Calculated properties

[WC] Mg3S2Se (Cc), neutral Se-on-Mg antisite (site 1 of 3), 48-atom cell, from the pure elements (remark: doubtful: it includes the strain energy of another functional's geometry): formation energy = 4.49 eV
[r2SCAN+rVV10] (10-10) NbPdSi surface (P-62m), 14.8 Å film: density of states N(E) averaged over approximately EF ± 0.2 eV = 0.639 states/eV per atom
[PBEsol+SOC] Br₆Rb₂Zr, (111)-cut slab, about 12 Å thick (on the ordered crystal's own axes): electron affinity χ = 3.56 eV
[r²SCAN] (100) NiPRh surface (P4/nmm), 6.9 Å film: density of states N(E) averaged over approximately EF ± 0.2 eV = 0.459 states/eV per atom
[HSE06] Ir₇Zn (Fm-3m), neutral vacancy on the iridium sublattice (next to 12 Ir), 32-atom cell: density of states N(E) averaged over approximately EF ± 0.4 eV = 0.628 states/eV per atom
[WC] LaY5Sb6 (C2/m) (remark: doubtful: it includes the strain energy of another functional's geometry): ΔEf = -1.22 eV/atom
[r²SCAN] Li2ReO3 (R-3c), V substituting for Re, 1 in 8: density of states N(E) averaged over approximately EF ± 0.4 eV = 0.179 states/eV per atom, spin polarization near the Fermi level = 74.87 %, net spin magnetic moment per cell = 21.98 μ_B, largest atomic spin magnetic moment = 1.750 μ_B
[HSEsol] CuPd₉Sn₂ (P4/mmm), gallium at the tin position, 1 in 4: density of states N(E) averaged over approximately EF ± 0.4 eV = 0.559 states/eV per atom